First-principles data

Calculations on P_Sn (next to 2 Ge and 2 Si) in Sn2GeSi9 (space group P1) (1 in every 4 substituted) with DFT (r2SCAN) yield a lattice constant a of 3.936 Å, a lattice constant b of 6.913 Å, a lattice constant c of 10.38 Å, a mean distance from the doped site to its 4 nearest neighbours of 2.396 Å and a change in volume per atom of -2.912 %.
Calculations on Ti substituting for Zr (14-fold site) in Zr3AlN (space group Cmcm) (1 in 18) with DFT (r2SCAN) yield a lattice constant a of 3.358 Å, a lattice constant b of 11.55 Å, a lattice constant c of 8.927 Å, a mean distance from the doped site to its 2 nearest neighbours of 2.214 Å and a change in volume per atom of -1.034 %.
With DFT (r2SCAN), we obtain for Fe substituting for Cu (site 3 of 6) in AgCu2 (space group Cm) (1 in 24) a lattice constant a of 3.953 Å, a lattice constant b of 3.952 Å, a lattice constant c of 15.64 Å, a mean distance from the doped site to its 13 nearest neighbours of 2.697 Å and a change in volume per atom of 0.390 %.
With DFT (r2SCAN), we obtain for S_O in delafossite ScAgO2 (space group R-3m) (1 in every 26 substituted) a lattice constant a of 3.221 Å, a lattice constant c of 18.78 Å, a mean distance from the doped site to its 4 nearest neighbours of 2.428 Å and a change in volume per atom of 2.026 %.